Calculated properties

Task: estimate the DD-r²SCAN result for interstitial C (C$_{i}$) in monoclinic HfO$_2$ (minimum-energy configuration at every charge state) (remark: the supercell may bias an open shell's anisotropy; not checked against measurements).
Answer: slope of the formation energy with tensile biaxial strain in the (001) plane (charge +1, Fermi level at the valence band top) -117 meV/% and slope of the formation energy with tensile strain under uniaxial stress along [100] (charge +1, Fermi level at the valence band top) -9 meV/%